Simulation summary

| compound | symmetry | theory | remark | energy of formation [eV/atom] |
|---|---|---|---|---|
| RbNa2 | P-3m1 | LDA | doubtful: it includes the strain energy of another functional's geometry | 0.05 |